DFT results

We ran PET-OMat-S (machine-learned potential) on the (010) surface of Mg2CdHgTe4 [Cm] (4.7 Å film) and found that its surface energy γ is 0.2 J m-2. When C2 Si5 Sn1(010) surface [Cm, monoclinic] (5.4 Å film) is calculated with r²SCAN (remark: doubtful: it includes the strain energy of another functional's geometry), the surface energy γ is 1.4 J m-2. When oP10-FeB4 is calculated with GGA-PBEsol, the ΔHf is -0.2 eV per atom. When Fe2 Pd1 Pt1(110) surface [Pmmm, orthorhombic] (8.7 Å film) is calculated with LDA, the WF is 5.1 eV. When the Sb_Ge defect in Ge1 O4 Si1 [C222_1, orthorhombic] (1 in 4) is calculated with HSE06@PBE, the calculated maximum gap around the Fermi energy is 2.438 eV, the calculated energy of the lowest unoccupied state relative to the highest occupied state is 1.754 eV, the total spin magnetic moment of the cell is 1 Bohr magnetons and the largest on-site spin moment is 0.193 Bohr magnetons. When the N_O defect in alpha-quartz SiO2 [P3_121, trigonal] (1 in 18) is calculated with GGA-PBEsol, the lattice parameter along the a axis is 4.962 Å, the lattice parameter c is 5.440 Å, the mean dopant-site bond length (CN = 2) is 1.704 Å and the per-atom volume change ΔV/V0 is 0.836 %. We ran GGA-PBE on the Ge_W^{0} defect (next to 2 Ge and 8 Si) in Ge2 Si4 W3 [Fmm2, orthorhombic] (27-atom cell) and found that its average DOS within approximately ±0.4 eV of the Fermi level is 0.251 states/eV per atom. We ran MACE-MPA-0 (machine-learned potential) on CuAu-I-type Ga2SbAs and found that its highest phonon frequency at q = 0 for the cell used in the calculation is 226.1 cm^-1 and its enthalpy of mixing ΔH_mix from the F-43m end members GaAs and GaSb is 24.44 meV per atom. When Al3 Co1(111) surface [Pm-3m, cubic] (13.0 Å film) is calculated with GGA-PBEsol, the surface energy γ is 1.0 J m-2. We ran LDA on S1 Se1(001) surface [P4/mmm, tetragonal] (16.5 Å film) and found that its average DOS within approximately ±0.2 eV of the Fermi level is 0.457 states/eV per atom. We ran LDA on an isolated sheet of S1 Se1 Zr1 [P3m1, trigonal] (1 layer) (remark: doubtful) and found that its CBM depth below vacuum is 5.4 eV. We ran GGA-PBEsol on In2 P1 Sb1 [R3m, rhombohedral] and found that its mean atomic volume is 30 Å3/atom.